Simulation summary

rev-vdW-DF2 predicts that α-tin monoxide has an energy relative to the Cmc21 structure of -118.7 meV/atom.